First-principles data

| Crystal | Symmetry | Case | Theory | Remark | Result |
|---|---|---|---|---|---|
| PbLa₃Sb₄Se₄S₈ | P1, No. 1 | (001) slab | r2SCAN+rVV10 | - | surface energy γ 0.33 J/m2 |
| CaSc₈SiS₁₀ | P1, No. 1 | compare: mixture | BEEF-vdW against the same mixture relaxed again | - | BEEF-vdW energy relative to the mixture of competing phases 38 meV/atom |
| TlGaTe2 | I4/mcm | - | an optimally tuned hybrid (PBE-based) | - | tuned percentage of short-range HF exchange 25.4 %; spread of the Wannier function used for tuning 5.78 Å² |
| Sb₂AsS₂ | C2/m, No. 12 | - | HSE06+D3 | - | net magnetic moment μ 0.00 Bohr magnetons per atom |
| CaO₂ | I4/mcm, No. 140 | - | HSE06 hybrid DFT | - | calculated electronic band gap 4.84 eV |
| Lu6Zr13N20 | R-3m | - | r2SCAN meta-GGA | - | volumetric mass density 8.61 g/cm3; E_compound − E_competing phases 33 meV/atom; cohesive energy (E_coh) 6.96 eV/atom; electronic DOS g(EF) 0.23 per eV per atom |
| AgPaO₃ | R3̄c, No. 167 | (011̄2) slab | r2SCAN meta-GGA | may be polar | surface energy γ 1.04 J/m2 |
| Li₃InN₂ | Ia3̄, No. 206 | (111) slab | r2SCAN meta-GGA | - | surface energy γ 0.90 J/m2 |
| PbHf7Zr8O32 | I-42m | - | r2SCAN meta-GGA | - | K0 178 GPa |
| Sc₂IrSbI₂ | P3m1, No. 156 | spin-paired calculation | r2SCAN+rVV10 | - | E_f -1.14 eV/atom |
| TaFeP | Pnma, No. 62 | (210) slab, spin-paired calculation | r2SCAN+rVV10 | - | surface energy γ 2.76 J/m2 |
| V₂Ni₄Cu₃ | C2/m, No. 12 | - | r2SCAN meta-GGA | - | K0 201 GPa |